First-principles data

At the ωB97X-D3(BJ) level, gaseous CBr⁻ (triplet, anion of: bromomethylidyne radical) shows a C-Br distance of 2.042 Å.
According to ωB97X-D3(BJ), gaseous CBrI3⁻ (doublet, anion of: bromotriiodomethane) has a C-Br distance of 1.936 Å, a shortest C-I distance (center to ligand) of 2.135 Å, a longest C-I distance (center to ligand) of 2.645 Å, a smallest Br-C-I angle of 109 degrees, a largest Br-C-I angle of 110 degrees and a smallest I-C-I angle of 109 degrees.